Simulation summary

Task: estimate the PBE0-D3(BJ)//ωB97X-D3(BJ) result for gaseous Te(vinyl) (name: vinyltellurium) (remark: not checked against measurements).
Answer: vertical ionisation energy (VIE) 8.23 eV, adiabatic ionization energy (AIE) 8.20 eV, vertical EA 1.83 eV, electron affinity (adiabatic) 1.89 eV and vertical photodetachment energy of the anion 1.89 eV

Q: What does HSE06 (partly with r2SCAN force constants) + T-matrix and Boltzmann transport give for hafnium-site titanium in m-HfO2 (direction-averaged value for charge-neutral defects) (remark: the same calculation in r2SCAN missed its lab check; the host's anharmonic force constants fit less well than usual)?
A: The lattice contribution to the thermal conductivity at 300 K with 1 × 10¹⁷ defects per cm³ is 13.1 W/m·K, the lattice thermal conductivity at 300 K for a defect concentration of 1 × 10¹⁸ cm⁻³ is 13.0 W/m·K, the 300 K lattice thermal conductivity at a defect density of 1E19 cm-3 is 12.9 W/m·K, the lattice thermal conductivity at 300 K for a defect concentration of 1 × 10²⁰ cm⁻³ is 12.1 W/m·K and the phononic thermal conductivity at 300 K with 1 × 10²¹ defects per cubic centimetre is 8.27 W/m·K.

Task: estimate the r2SCAN+rVV10 result for the reaction MoO2Cl2 → MoOCl2* + O* at a full inhibitor layer of acetylacetone (enol) (bound by Hacac → C5H7O2* + ½ H2; 2.7 per nm²), less one molecule per cell, on bare (0001) face of cobalt (slab cell with a surface area of 1.47 nm²) (remark: not checked against measurements).
Answer: final-state energy with products adsorbed, relative to reactants at infinite separation -2.06 eV

Q: What does DFT-r2SCAN give for carbon-site oxygen in 4H-SiC (4H polytype, charge +2, on the C site with 4 Si at 1.88 to 1.90 Å, atom: C with 4 Si at 1.84 to 1.93 Å, 3.1 Å from the defect)?
A: The QTAIM atomic charge of C in the ground state is -2.73 e and the change in C Bader charge relative to the perfect crystal is 0.00 e.

Task: estimate the DFT-r2SCAN result for the Σ29 (423)[11-2] symmetric tilt grain boundary in fcc Ir (remark: this method missed its lab check).
Answer: E_GB 1.584 J/m² and V_xs/A 0.31 Å

Task: estimate the r2SCAN-D4//ωB97X-D3(BJ) result for the product complex of the gas-phase oxygen transfer Ir(MeCp) + N2O → IrO(MeCp) + N2 (spin triplet) (remark: not checked against measurements; strong spin-orbit coupling is left out).
Answer: relative enthalpy ΔH at 298 K (isolated reactants taken as zero) -368.5 kJ/mol

Q: What does DFT-r2SCAN give for an O atom (bonded to 2 Ga and 1 Zn; 3.34 Å from the defect) at an O vacancy (charge +2; the missing O was bonded to 2 Ga and 1 Zn; nearest metals Zn at 2.2 Å, Ga at 2.3 Å, Ga at 2.3 Å, Ga at 3.0 Å and Ga at 3.2 Å) in amorphous In-Ga-Zn oxide (In:Ga:Zn = 1:2:1) (remark: such values missed their lab check; a learned potential made the glass)?
A: The ¹⁷O quadrupolar coupling constant C_Q is 4.59 MHz and the η_Q is 0.60.

Task: estimate the scalar-relativistic r2SCAN result for a two-atom system of uncharged Se and Ba in free space (lowest-energy state found, with respect to the isolated atoms) (remark: not checked against measurements).
Answer: interatomic potential energy U(r) at r = 0.3 Å 10987.0 eV, interatomic potential energy U(r) at r = 0.35 Å 7477.6 eV, interatomic potential energy U(r) at r = 0.4 Å 5150.5 eV, interatomic potential energy U(r) at r = 0.45 Å 3637.6 eV, interatomic potential energy U(r) at r = 0.5 Å 2662.5 eV and interatomic potential energy U(r) at r = 0.6 Å 1529.9 eV

Q: What does r2SCAN+rVV10 give for MoCl5 adsorbed on a full inhibitor layer of HCOOH (bound by HCOOH + OH* → CHO2* + H2O; 4.1 per nm²) on OH-terminated amorphous SiO2 (4.1 OH nm⁻²) (slab cell with a surface area of 1.45 nm²) (remark: one patch of a glass that a learned potential made; the slab has a lower form)?
A: The d(Mo_mol···O_inh), shortest is 2.26 Å, the precursor Mo height above the top non-hydrogen atom of the undisturbed layer is 1.3 Å and the Q_Bader(adsorbate) is -0.05 e.

Q: What does r2SCAN+rVV10 give for the etch step HF(g) → F (on 1 Si) + H (on 1 N), with the surface's N-Si parted (HF splitting its H-F bond, starting over Si and N) on bare β-Si3N4(10-10) (1.32 nm² cell) (remark: charges from the smooth valence density)?
A: The transition-state Bader charge q of the reacting nitrogen atom is -2.29 e, the transition-state Bader charge q of the reacting silicon atom is 3.10 e, the transition-state Bader charge q of the reacting fluorine atom is -0.82 e and the transition-state Bader charge q of the reacting hydrogen atom is 0.74 e.

Task: estimate the r2SCAN + T-matrix and Boltzmann transport result for V_In in ZB InAs (charge state -3, free-carrier scattering neglected, defect concentration 1 × 10²⁰ cm⁻³, T = 300 K, RTA) (remark: this method missed its lab check on dopants that give free carriers; the defect's scattering is probably a little low; the host's gap nearly or wholly closes in this functional; a lower structure may have been missed; this charge state may not be the stable one).
Answer: ν at 50% cumulative κ_L 0.72 THz and phonon mean free path Λ corresponding to a normalized cumulative thermal conductivity of 50% 340 nm

Task: estimate the HSE06 on r2SCAN geometries result for Sb-doped InGaZnO4 (R3m, 11.1% of Ga sites substituted, 1.4×10²¹ cm⁻³) (non-SOC calculation, crystal with distinct Ga and Zn layers, ordered array of charge-neutral dopants, undoped lattice constants from r2SCAN) (remark: not checked against measurements; one dopant per cell can't show mixed charge states).
Answer: no. of free carriers per dopant (host conduction or valence band) 0.00

Task: estimate the DFT-HSE06 result for HfO2:Ge (18.8 cat%) in the monoclinic P21/c phase (σ = 0, single SQS configuration, Hf26Ge6O64) (remark: not checked against measurements; the monoclinic phase is strongly distorted).
Answer: shortest pseudocubic lattice parameter 5.057 Å, second-longest pseudocubic lattice parameter 5.068 Å and maximum pseudocubic lattice parameter 5.356 Å

Task: estimate the optB88-vdW on rev-vdW-DF2 geometries result for an ordered monolayer of the thiol C8H18S (R-SH → RS* + ½ H2, R = octyl) on Rh(111) (clean surface) (molecular coverage 4.02 nm⁻², 1 per periodic cell) (remark: not checked against measurements).
Answer: ΔE_rxn per molecule (vs uncoated surface + gas, negative if favourable) -2.83 eV

Task: estimate the PBEsol on r2SCAN+rVV10 geometries result for a short-circuited TiN(111)/Hf0.5Zr0.5O2(001)/TiN(111) capacitor with a polar Pca2_1 film and Ti-terminated electrodes (8 cation planes thick, ordered alloy, rock-salt TiN strained to fit the film, abrupt single-domain model, polarization counted from cubic fluorite, with 1/6 O removed for each outermost cation at its top interface) (remark: not checked against measurements).
Answer: ΔE (P_up state minus P_down state) 0.13 J/m²

Q: What does HSE06 ΔSCF on r2SCAN geometries give for a Zn atom (neighbours O at 1.89, 1.91, 1.99 and 2.14 Å; nearest metal Zn at 2.83 Å; 2.48 Å from the defect) at an O vacancy (charge +2; the missing O was bonded to 1 In and 2 Zn; nearest metals In at 2.2 Å, Zn at 2.4 Å, Zn at 2.5 Å, Ga at 2.7 Å and Ga at 2.8 Å) in amorphous InGaZnO4 (remark: not checked against measurements; a learned potential made the glass; without the cell's charged background, about 0.2 eV higher per unit of positive charge)?
A: The Zn 2p core-level shift (CLS) from the mean Zn binding energy in the pristine film is 0.32 eV.